Ge4SSe2Te (Pm), -1.5% strain applied along the [010] axis by rev-vdW-DF2 → unit cell dimension a 4.534 Å, lattice constant b 3.860 Å, c 11.00 Å, D_calc 5.246 g/cm^3, mean NN distance 2.562 Å, minimum distance from S to its nearest neighbors 2.441 Å
Sb4Ga3BN8 (Pm) by DFT-PBE → D_calc 5.161 g/cm^3, mean NN distance 1.884 Å, unit cell dimension a 8.523 Å, lattice constant b 3.233 Å, c 9.616 Å, cell angle beta (conventional cell) 95.91 degrees
D024 HfPd3 (P63/mmc) by DFT-PBEsol → average DOS within approximately ±0.4 eV of the Fermi level 0.147 states/eV per atom
CoNiGeSi (Pmn21), biaxially strained by -2.4% in the (001) plane by PET-OMat-S (machine-learned potential) → energy difference ΔE with respect to the unstrained lattice 11.84 meV/atom, average in-plane stress (tensile positive) -6.288 GPa
GaAl6P7 (Cm) by MACE-MPA-0+D3(BJ) (machine-learned potential) → Debye temperature from elastic constants 494.8 K
Co3NiSi8 (Cmmm), +4.5% strain applied along the [100] axis by DFT-PBE → unit cell dimension a 7.925 Å, lattice constant b 10.51 Å, c 3.793 Å, D_calc 4.840 g/cm^3, mean NN distance 2.321 Å, minimum distance from Co to its nearest neighbors 2.315 Å
GaAlO3 (R3m) by DFT (r2SCAN) (remark: doubtful: it includes the strain energy of another functional's geometry) → E_f -2.69 eV atom⁻¹
TeMoO6 (P4/mbm) by DFT (LDA) (remark: without LO-TO splitting) → highest phonon wavenumber at q = 0 (without LO–TO splitting) 997 1/cm